{"formula": "Mo1 Se3 Ta1 Te1", "sg": "P3m1", "xc": "LDA", "remark": "doubtful", "DOS within ~0.4 eV of E_F [states/eV per atom]": 0.465}
{"formula": "Hf1 S6 Ti1 Zr1", "sg": "R3", "case": "two-dimensional (2D) nanosheet, 1-layer-thick film", "xc": "r2SCAN+D3(BJ)", "cleavage energy [J m⁻²]": 0.35}